Task: estimate the PBE0-D3(BJ)//ωB97X-D3(BJ) result for the reaction Si(NCO)4(g) + e⁻ → Si(NCO)3(g) + NCO⁺(g) + 2e⁻ (remark: not checked against measurements).
Answer: thermochemical onset at 0 K 16.91 eV

Task: estimate the r2SCAN-D4//ωB97X-D3(BJ) result for the gas-phase dissociative ionization e⁻ + RuI(CO)2 → RuI(CO) + CO⁺ + 2 e⁻ (remark: not checked against measurements; a ground state's spin is unsure).
Answer: thermochemical onset at 0 K 16.37 eV

Q: What does PBE0-D3(BJ)//ωB97X-D3(BJ) give for electron-impact dissociative attachment of SF5 gas forming SF4 and F⁻ (remark: not checked against measurements)?
A: The thermochemical onset at 0 K is -1.45 eV.

Task: estimate the B2GP-PLYP-D3(BJ)//ωB97X-D3(BJ) result for the gas-phase dissociative ionization e⁻ + OiPr → MeCHO⁺ + CH3 + 2 e⁻ (parent molecule: isopropoxyl radical) (remark: not checked against measurements).
Answer: thermochemical onset at 0 K 10.34 eV